DFT results

DFT-LDA predicts that substitutional Zn on the B site in cristobalite-type boron phosphate (doped with 20% zinc) has a total spin magnetic moment of the cell of 1 μ_B and a largest local spin magnetic moment μ_spin of 0.108 μ_B.

r2SCAN+D3(BJ) gives P(Cd)^{0} (3-fold site) in Cd4KP3 in R-3m (biaxially strained by -3% in the (0001) plane, cell of 32 atoms) (remark: doubtful: the moment doesn't fit the electron count, so bands are partly filled on this k-mesh) a total spin magnetic moment of the cell of 0.631 μ_B and a largest local spin magnetic moment μ_spin of 0.115 μ_B.

r2SCAN meta-GGA gives Si(As) (site 1 of 6) in ordered Ga0.5Al0.5As in P3m1 (on 1 of 18 sublattice sites) (remark: doubtful) a total spin magnetic moment of the cell of 0.257 μ_B and a largest local spin magnetic moment μ_spin of 0.025 μ_B.

GGA-PBEsol predicts that Mn substituting for Ga (site 2 of 3) in InGa3N4 in P3m1 (8.33% Mn) has a total spin magnetic moment of the cell of 4 μ_B and a largest local spin magnetic moment μ_spin of 3.465 μ_B.

GGA-PBE predicts that N substituting for O (next to 1 Ge and 2 Si) in GeSiO4 in Cmmm (under +2% of biaxial strain in the (001) plane ({001} on the underlying tetragonal axes), 25% N) has a total spin magnetic moment of the cell of 1 μ_B and a largest local spin magnetic moment μ_spin of 0.579 μ_B.

revPBE+D3(BJ) gives Ga(Ge) in Na2GeO3 (sodium metagermanate) in Cmc21 (on 1 of 6 sublattice sites) a total spin magnetic moment of the cell of 1 μ_B and a largest local spin magnetic moment μ_spin of 0.325 μ_B.

GGA-PBEsol gives S(N) (site 4 of 4) in alpha-trisilicon tetranitride (on 1 of 16 sublattice sites) (remark: doubtful: the moment doesn't fit the electron count, so bands are partly filled on this k-mesh) a total spin magnetic moment of the cell of 0.722 μ_B and a largest local spin magnetic moment μ_spin of 0.051 μ_B.

GGA-PBE gives Cl substituting for S in rock-salt SrS in Fm-3m (1 in 16) (remark: doubtful) a total spin magnetic moment of the cell of 0.180 μ_B and a largest local spin magnetic moment μ_spin of 0.005 μ_B.